DFT results

DFT-r2SCAN predicts that an O atom (bonded to 2 In and 1 Zn; to 3 In and 1 Zn without the defect; 3.18 Å from the defect) at interstitial H (charge -1; as H on metal; nearest metals Ga at 1.6 Å, Zn at 2.1 Å, Zn at 3.0 Å, In at 3.2 Å and Zn at 3.3 Å) in amorphous In-Ga-Zn oxide (In:Ga:Zn = 1:1:2) (remark: not checked against measurements; a learned potential made the glass; usually not the lowest form at this charge; includes a lasting rearrangement of the glass; without the cell's charged background, about 0.2 eV higher per unit of positive charge; with the core hole its sign may differ) has an O 1s BE shift (initial state only) vs. mean O BE of the defect-free film of -0.63 eV and an initial-state chemical shift of the O 1s XPS binding energy from the same atom's defect-free value of 0.08 eV.

DFT-r2SCAN predicts that an O atom (bonded to 1 Ga and 2 Zn; 3.09 Å from the defect) at interstitial H (charge -1; as H on metal; nearest metals Ga at 1.7 Å, Zn at 1.8 Å, Zn at 2.1 Å, Zn at 3.3 Å and Ga at 3.7 Å) in low-density amorphous InGaZnO₄ (5.53 g/cm³) (remark: not checked against measurements; a learned potential made the glass; usually not the lowest form at this charge; includes a lasting rearrangement of the glass; without the cell's charged background, about 0.2 eV higher per unit of positive charge; with the core hole its sign may differ) has an O 1s BE shift (initial state only) vs. mean O BE of the defect-free film of -0.64 eV and an initial-state chemical shift of the O 1s XPS binding energy from the same atom's defect-free value of -0.08 eV.

DFT-r2SCAN predicts that an O atom (bonded to 1 In and 3 Zn; 2.60 Å from the defect) at an O vacancy (charge +2; the missing O was bonded to 2 In and 2 Zn; nearest metals Zn at 1.9 Å, In at 2.2 Å, In at 2.3 Å, Zn at 2.5 Å and In at 3.6 Å) in amorphous In-Ga-Zn-O (In:Ga:Zn = 3:1:2) (remark: not checked against measurements; a learned potential made the glass; without the cell's charged background, about 0.2 eV higher per unit of positive charge; with the core hole its sign may differ) has an O 1s BE shift (initial state only) vs. mean O BE of the defect-free film of 0.11 eV and an initial-state chemical shift of the O 1s XPS binding energy from the same atom's defect-free value of 0.61 eV.

DFT-r2SCAN gives an O atom (bonded to 3 In and 1 Zn; 3.36 Å from the defect) at an O vacancy (charge +2; the missing O was bonded to 3 In and 1 Zn; nearest metals In at 2.2 Å, In at 2.6 Å, Zn at 2.7 Å, In at 2.7 Å and In at 3.3 Å) in amorphous In-Ga-Zn oxide (In:Ga:Zn = 2:1:1) (remark: not checked against measurements; a learned potential made the glass; includes a lasting rearrangement of the glass; without the cell's charged background, about 0.2 eV higher per unit of positive charge; with the core hole its sign may differ) an O 1s BE shift (initial state only) vs. mean O BE of the defect-free film of 0.17 eV and an initial-state chemical shift of the O 1s XPS binding energy from the same atom's defect-free value of 0.06 eV.

DFT-r2SCAN gives an O atom (bonded to 2 Ga and 1 Zn; 3.16 Å from the defect) at an O vacancy holding two H (charge 0; as two H on metals; the missing O was bonded to 1 In, 1 Ga and 1 Zn; nearest metals Ga at 2.2 Å, Zn at 2.2 Å, In at 2.3 Å, Zn at 3.3 Å and Zn at 3.5 Å) in amorphous In-Ga-Zn-O (In:Ga:Zn = 1:3:6) (remark: not checked against measurements; a learned potential made the glass; with the core hole its sign may differ) an O 1s BE shift (initial state only) vs. mean O BE of the defect-free film of -0.21 eV and an initial-state chemical shift of the O 1s XPS binding energy from the same atom's defect-free value of 0.02 eV.

DFT-r2SCAN predicts that an O atom (bonded to 3 In and 1 Zn; 3.20 Å from the defect) at an O vacancy holding two H (charge +2; as one H on metal and a hydroxyl; the missing O was bonded to 2 In and 1 Zn; nearest metals In at 2.0 Å, In at 2.1 Å, Zn at 2.3 Å, In at 3.2 Å and Zn at 3.3 Å) in amorphous In-Ga-Zn-O (In:Ga:Zn = 5:1:3) (remark: not checked against measurements; a learned potential made the glass; without the cell's charged background, about 0.2 eV higher per unit of positive charge; with the core hole its sign may differ) has an O 1s BE shift (initial state only) vs. mean O BE of the defect-free film of -0.04 eV and an initial-state chemical shift of the O 1s XPS binding energy from the same atom's defect-free value of 0.10 eV.

DFT-r2SCAN predicts that an O atom (bonded to 1 In and 2 Ga; 3.92 Å from the defect) at an O vacancy holding two H (charge +2; as one H on metal and a hydroxyl; the missing O was bonded to 1 In, 1 Ga and 2 Zn; nearest metals Ga at 1.7 Å, Zn at 2.1 Å, Zn at 2.3 Å, In at 2.8 Å and Ga at 3.5 Å) in amorphous In-Ga-Zn-O (In:Ga:Zn = 1:3:2) (remark: not checked against measurements; a learned potential made the glass; without the cell's charged background, about 0.2 eV higher per unit of positive charge; with the core hole its sign may differ) has an O 1s BE shift (initial state only) vs. mean O BE of the defect-free film of 0.33 eV and an initial-state chemical shift of the O 1s XPS binding energy from the same atom's defect-free value of 0.49 eV.

DFT-r2SCAN gives an O atom (neighbours Ga at 1.85 Å (which has 4 O), Ga at 1.88 Å (4 O), Zn at 1.93 Å (4 O); 2.44 Å from the defect) at interstitial H (charge -1; as H on metal; nearest metals In at 1.8 Å, Ga at 1.8 Å, In at 3.1 Å, Ga at 3.1 Å and In at 3.4 Å) in amorphous In-Ga-Zn-O (In:Ga:Zn = 3:1:1) (remark: not checked against measurements; a learned potential made the glass; usually not the lowest form at this charge; without the cell's charged background, about 0.2 eV higher per unit of positive charge; with the core hole its sign may differ) an O 1s BE shift (initial state only) vs. mean O BE of the defect-free film of -0.11 eV and an initial-state chemical shift of the O 1s XPS binding energy from the same atom's defect-free value of -0.93 eV.

DFT-r2SCAN gives an O atom (bonded to 2 In and 1 Ga; 1.57 Å from the defect) at an O vacancy (charge +2; the missing O was bonded to 1 In and 2 Ga; nearest metals Ga at 2.1 Å, In at 2.3 Å, Ga at 2.8 Å, In at 3.4 Å and Ga at 3.4 Å) in amorphous In-Ga-O with In:Ga = 3:1 (remark: not checked against measurements; a learned potential made the glass; includes a lasting rearrangement of the glass; without the cell's charged background, about 0.2 eV higher per unit of positive charge; with the core hole its sign may differ) an O 1s BE shift (initial state only) vs. mean O BE of the defect-free film of 0.61 eV and an initial-state chemical shift of the O 1s XPS binding energy from the same atom's defect-free value of 0.85 eV.

DFT-r2SCAN predicts that an O atom (bonded to 2 In and 1 Ga; to 3 In and 1 Ga without the defect; 2.64 Å from the defect) at an O vacancy (charge +2; the missing O was bonded to 3 In and 1 Ga; nearest metals In at 2.2 Å, Ga at 2.3 Å, In at 2.5 Å, In at 2.6 Å and Ga at 3.8 Å) in amorphous In-Ga-O with In:Ga = 1:1 (remark: not checked against measurements; a learned potential made the glass; without the cell's charged background, about 0.2 eV higher per unit of positive charge; with the core hole its sign may differ) has an O 1s BE shift (initial state only) vs. mean O BE of the defect-free film of -0.03 eV and an initial-state chemical shift of the O 1s XPS binding energy from the same atom's defect-free value of 0.20 eV.